Computed values

[LDA] WAl₂ (Cmmm), (100) surface plane, 5.5 Å thick film: γ_surf = 2.08 J m-2
[MS2] Al₄PAsSb₂ (Cm), (010) surface plane, 10.4 Å thick film (remark: doubtful: it includes the strain energy of another functional's geometry): γ_surf = 0.69 J m-2
[PET-MAD-S 1.6 (machine-learned potential)] CdHgZnS₃ (P3m1), (11-20) surface plane, 6.1 Å thick film: γ_surf = 0.39 J m-2
[PBEsol] niobium metal (Nb), (311) surface plane, 4.0 Å thick film: γ_surf = 2.67 J m-2 [lab value: Nb (Im-3m): mean surface energy 2.21 J/m² (at melting point, in vacuum, zero creep)]
[PBEsol] FeRu (Fd-3m), (001) surface plane, 5.5 Å thick film (remark: not the ground state): γ_surf = 3.06 J m-2
[MACE-MPA-0 (machine-learned potential)] Cd2SnO4 (Pbam), (010) surface, 14.9 Å film: γ_surf = 0.83 J m-2
[r2SCAN] TiCoSi (Pnma), (100) surface plane, 12.1 Å thick film (remark: doubtful: it includes the strain energy of another functional's geometry): γ_surf = 2.84 J m-2
[WC] ZrTi2N3 (P-3m1), (10-10) surface, 10.6 Å film (remark: doubtful: it includes the strain energy of another functional's geometry): γ_surf = 2.82 J m-2
[PBEsol] TiSiC₂ (P3m1), (11-20) surface plane, 4.9 Å thick film: γ_surf = 2.24 J m-2
[WC] ferroselite (iron diselenide), (100) surface plane, 21.2 Å thick film (remark: doubtful: it includes the strain energy of another functional's geometry): γ_surf = 1.77 J m-2
[r2SCAN] hafnia (HfO₂) (P4₂/nmc), (100) surface plane, 10.8 Å thick film (remark: doubtful: it includes the strain energy of another functional's geometry): γ_surf = 1.32 J m-2
[MACE-MPA-0 (machine-learned potential)] MnP-type PtGe (Pnma), (010) surface, 3.7 Å film: γ_surf = 0.69 J m-2